We ran r2SCAN+rVV10 on the etch step SF4(g) → F (on 1 Ni) + SF3 (on 2 Ni and 1 O), with the surface's Ni-O parted (SF4 breaking its S-F bond) on bare NiO(100) (1.38 nm² cell) (remark: no Hubbard U; the saddle covers only a later part of the step) and found that its interatomic F-S distance in the activated complex (bond cleaved by the reaction) is 2.51 Å and its ν_imag of the transition state (lower bound) is 151 cm^-1.
When the etch step SF6(g) → F (on 2 Au) + SF5 (on 2 Au), where the SF5 is held only through its F, with no bond from its S to the surface (SF6 breaking its S-F bond) on bare gold (111) facet (periodic surface cell, 1.16 nm² in area) is calculated with r2SCAN+rVV10 (remark: the saddle covers only a later part of the step; the saddle may be that of another motion), the interatomic F-S distance in the activated complex (bond cleaved by the reaction) is 3.09 Å and the ν_imag of the transition state (lower bound) is 31 cm^-1.